BeGaAlSbAsTe [#156] by r²SCAN+rVV10 => E_form -0.4 eV atom⁻¹
Ni2MnGa [I4/mmm], (112) surface by RPBE (remark: relaxed again to a c axis 6% longer than its try's) => RPBE adsorption energy of C 2.23 eV, RPBE adsorption energy of O 0.14 eV, carbon adsorption energy minus oxygen adsorption energy calculated with the RPBE functional 2.10 eV
AgCr2F7 [#15] by HSE => computed band-gap energy 4.2 eV
Lu2MgPtO6 [#14] by r²SCAN => magnetic moment per atom 0.0 Bohr magnetons per atom
Ta2WO8 [#28] by r²SCAN => atomic volume 13 Å^3/atom
CsLi5Nb6O12 [#147] by r²SCAN => computed band-gap energy 0.4 eV
Li2Sr4MgZn3Ga2N8 [P1], (101) surface, slab: large by the study of adsorption in HSE06+D4 (starting from r²SCAN's structures) (remark: on one of two sides that nearly tie; at this coverage) => energy change on hydrogen adsorption using the HSE06 hybrid functional with Grimme's D4 dispersion -0.76 eV
Y2ThO4ClF [#164] by r²SCAN => rigidity modulus 36 GPa, elastic modulus 91 GPa
Au7Hg [#187] by r²SCAN => E_form 0.0 eV atom⁻¹
BaBiO3 [#2] by a learned potential, on slabs that it relaxed and DFT didn't => ⟨γ⟩_Wulff (MLIP-relaxed slabs, not DFT-relaxed) 0.64 J/m2, area fraction of the dominant facet family in the Wulff shape (MLIP-relaxed slabs, no DFT relaxation) 24 %, flatness of the Wulff construction from slabs optimized with a machine-learned interatomic potential and not with DFT 1.33, equilibrium morphology elongation (slabs optimised with an ML potential, not with DFT) 1.14, ECS sphericity from MLFF-relaxed slabs without DFT relaxation 0.91
Y5MnSi3 [#57] by r²SCAN => magnetic moment per atom 0.3 Bohr magnetons per atom
Zr5Bi3 [#193] by r²SCAN+rVV10 (remark: the magnetic order is undecided) => maximum local magnetic moment 0.25 μ_B, magnetization 0.08 T, spin polarization ratio at the Fermi energy (absolute value) 19 %, energy by which FM order is favored over the best competing order 4 meV per magnetic atom
BaNi2P4 [#71], (211) face, ISPIN = 1 by r²SCAN => work function 3.9 eV
YCr7Sn8TaAs7O48 [#35] by r²SCAN+U (remark: the magnetic order is undecided) => maximum local magnetic moment 2.44 μ_B, magnetization 0.05 T, energy by which FM order is favored over the best competing order -1 meV per magnetic atom
RhAu2Al2 [#139] by r²SCAN => magnetic moment per atom 0.0 Bohr magnetons per atom
ordered PbSnSe1.8S0.2 [#26] by vdW-DF3-opt2 => E_form -0.5 eV atom⁻¹
CaCeSc4Nb6O24 [#2] by r²SCAN => atomic volume 12 Å^3/atom
BeGe20Si10N40 [#6] by DD-r²SCANH with spin-orbit coupling => computed band-gap energy 5.0 eV
Co3Sb [#63] by r²SCAN => maximum local magnetic moment 1.94 μ_B, magnetization 1.09 T, spin polarization ratio at the Fermi energy (absolute value) 55 %, energy by which FM order is favored over the best competing order 15 meV per magnetic atom
Sr9Bi2Te6 [#14], neutral vacancy on the tellurium sublattice by r²SCAN+rVV10 => total magnetic moment change ΔM upon vacancy formation 0.00 μ_B
Y3Pt2Ge3 [#63], (041) face by r²SCAN => surface energy σ 1.2 J/m2
Se2O5 [P21/c], (10-1) surface by r²SCAN+rVV10 => surface energy σ 0.2 J/m2
W3Pt2C2 [P63/mmc] by r²SCAN => magnetic moment per atom 0.0 Bohr magnetons per atom
RhNb2O6 [#136] by r²SCAN => atomic volume 11 Å^3/atom